Crystal & Theory & Result \\
\hline
junction between Hg0.375Zn0.625S0.3125Te0.6875 and In0.8125Ga0.1875P0.5Sb0.5 on GaSb(110) & HSE06 + SOC & hole barrier from the first layer into the second -0.318 eV; calculated first layer's gap 0.825 eV; calculated second layer's gap 0.563 eV \\
hexagonal HfB2(10-11) on a tetragonal AgLaOS(001) substrate & r2SCAN+rVV10 & shortest distance across 2.23 Å; interface dipole -0.63 eV \\